| compound | symmetry | functional | ΔH$_f$ [eV per atom] |
|---|---|---|---|
| tetragonal ordered Mg$_{0.2}$Zn$_{0.8}$S | I$\bar{4}$ | PBEsol | -0.94 |